Simulation summary

According to r2SCAN+U with independent particles and r2SCAN+U's gap, MnFeO2 (space group C2/m) (gap: own, wavelength: 589, thickness: 500) has a spread in the absorption edge across light polarizations of 0.44 eV, an optical absorption coefficient α at 589 nm of 0.03 per μm, a photovoltaic efficiency limit for an absorber thickness of 500 nm of 3.7 % and an IPA optical dielectric constant of 4.87.
According to r2SCAN with independent particles and HSE06's gap, rhombohedral perovskite lanthanum gallate (gap: HSE06, wavelength: 589, thickness: 500) has a spread in the absorption edge across light polarizations of 0.18 eV, an optical absorption coefficient α at 589 nm of 0.00 per μm, an IPA optical dielectric constant of 4.27 and an Abbe number V_d of 42.6.
According to r2SCAN with independent particles and HSE06's gap, KLiS2O7 (space group P1) (gap: HSE06, wavelength: 589, thickness: 500) has a spread in the absorption edge across light polarizations of 0.09 eV, an optical absorption coefficient α at 589 nm of 0.00 per μm, an IPA optical dielectric constant of 2.27 and an Abbe number V_d of 80.8.
According to r2SCAN+rVV10 with independent particles and HSE06's gap, ordered Ba0.8Ca0.2S (space group R-3m) (gap: HSE06, wavelength: 589, thickness: 500) has a spread in the absorption edge across light polarizations of 0.00 eV, an optical absorption coefficient α at 589 nm of 0.00 per μm, a photovoltaic efficiency limit for an absorber thickness of 500 nm of 2.0 %, an IPA optical dielectric constant of 4.48 and an Abbe number V_d of 14.6.